Computed values

Ba2Mg3AgSn4 (space group P-4m2) was studied in r²SCAN, where its imaginary part of the dielectric constant due to interband transitions at 0.5 eV equals 51, its imaginary part of the dielectric constant due to interband transitions at 0.75 eV equals 21, its imaginary part of the dielectric constant due to interband transitions at 1 eV equals 11, its imaginary part of the dielectric constant due to interband transitions at 1.25 eV equals 6.4, its imaginary part of the dielectric constant due to interband transitions at 1.5 eV equals 7.8 and its imaginary part of the dielectric constant due to interband transitions at 2 eV equals 14. Within r²SCAN, Mg2HfFeRh4 (space group P4/mmm) is found to have an imaginary part of the dielectric constant due to interband transitions at 0.5 eV of 29, an imaginary part of the dielectric constant due to interband transitions at 0.75 eV of 38, an imaginary part of the dielectric constant due to interband transitions at 1 eV of 42, an imaginary part of the dielectric constant due to interband transitions at 1.25 eV of 35, an imaginary part of the dielectric constant due to interband transitions at 1.5 eV of 28 and an imaginary part of the dielectric constant due to interband transitions at 2 eV of 21. Rb2PaWO6 (space group Fm-3m) was studied in r²SCAN, where its imaginary part of the dielectric constant due to interband transitions at 3 eV equals 0.00 and its imaginary part of the dielectric constant due to interband transitions at 5 eV equals 6.9. Mg3Au4Al2 (space group C2/m) was studied in r²SCAN, where its imaginary part of the dielectric constant due to interband transitions at 0.5 eV equals 85, its imaginary part of the dielectric constant due to interband transitions at 0.75 eV equals 59, its imaginary part of the dielectric constant due to interband transitions at 1 eV equals 43, its imaginary part of the dielectric constant due to interband transitions at 1.25 eV equals 28, its imaginary part of the dielectric constant due to interband transitions at 1.5 eV equals 20 and its imaginary part of the dielectric constant due to interband transitions at 2 eV equals 14. LaSiF (space group Cmcm) was studied in r²SCAN, where its imaginary part of the dielectric constant due to interband transitions at 3 eV equals 8.8 and its imaginary part of the dielectric constant due to interband transitions at 5 eV equals 6.4. Within r2SCAN+rVV10, La4AsTe2Se (space group P2/m) is found to have an imaginary part of the dielectric constant due to interband transitions at 0.5 eV of 40, an imaginary part of the dielectric constant due to interband transitions at 0.75 eV of 28, an imaginary part of the dielectric constant due to interband transitions at 1 eV of 9.6, an imaginary part of the dielectric constant due to interband transitions at 1.25 eV of 4.0, an imaginary part of the dielectric constant due to interband transitions at 1.5 eV of 2.5 and an imaginary part of the dielectric constant due to interband transitions at 2 eV of 2.1. Within r²SCAN, LaAgAuGe2 (space group I-4m2) is found to have an imaginary part of the dielectric constant due to interband transitions at 3 eV of 15 and an imaginary part of the dielectric constant due to interband transitions at 5 eV of 8.6. Ca2MgZn3Ge4 (space group P-4m2) was studied in r²SCAN, where its imaginary part of the dielectric constant due to interband transitions at 3 eV equals 23 and its imaginary part of the dielectric constant due to interband transitions at 5 eV equals 6.8. Within r²SCAN, TiMnB (space group P-62m) is found to have an imaginary part of the dielectric constant due to interband transitions at 3 eV of 20 and an imaginary part of the dielectric constant due to interband transitions at 5 eV of 10. Within r²SCAN, ScAl7 (space group Fm-3m) is found to have an imaginary part of the dielectric constant due to interband transitions at 0.5 eV of 136, an imaginary part of the dielectric constant due to interband transitions at 0.75 eV of 59, an imaginary part of the dielectric constant due to interband transitions at 1 eV of 42, an imaginary part of the dielectric constant due to interband transitions at 1.25 eV of 46, an imaginary part of the dielectric constant due to interband transitions at 1.5 eV of 42 and an imaginary part of the dielectric constant due to interband transitions at 2 eV of 31. Sc2GaSi2 (space group P4/mbm) was studied in r²SCAN, where its imaginary part of the dielectric constant due to interband transitions at 3 eV equals 21 and its imaginary part of the dielectric constant due to interband transitions at 5 eV equals 10. Pd2PtBi2 (space group R-3m) was studied in r²SCAN, where its imaginary part of the dielectric constant due to interband transitions at 3 eV equals 12 and its imaginary part of the dielectric constant due to interband transitions at 5 eV equals 6.8. CaLaMg2Sn2 (space group P-3m1) was studied in r²SCAN, where its imaginary part of the dielectric constant due to interband transitions at 0.5 eV equals 10, its imaginary part of the dielectric constant due to interband transitions at 0.75 eV equals 22, its imaginary part of the dielectric constant due to interband transitions at 1 eV equals 18, its imaginary part of the dielectric constant due to interband transitions at 1.25 eV equals 19, its imaginary part of the dielectric constant due to interband transitions at 1.5 eV equals 20 and its imaginary part of the dielectric constant due to interband transitions at 2 eV equals 19. Ca2PtSi2 (space group P4/mbm) was studied in r²SCAN, where its imaginary part of the dielectric constant due to interband transitions at 3 eV equals 15 and its imaginary part of the dielectric constant due to interband transitions at 5 eV equals 7.4. Within r²SCAN, Ca2MgIn2 (space group C2/m) is found to have an imaginary part of the dielectric constant due to interband transitions at 3 eV of 8.6 and an imaginary part of the dielectric constant due to interband transitions at 5 eV of 4.7. Ni5PdSbTe2 (space group I4mm) was studied in r²SCAN, where its imaginary part of the dielectric constant due to interband transitions at 0.5 eV equals 55, its imaginary part of the dielectric constant due to interband transitions at 0.75 eV equals 43, its imaginary part of the dielectric constant due to interband transitions at 1 eV equals 39, its imaginary part of the dielectric constant due to interband transitions at 1.25 eV equals 26, its imaginary part of the dielectric constant due to interband transitions at 1.5 eV equals 25 and its imaginary part of the dielectric constant due to interband transitions at 2 eV equals 11.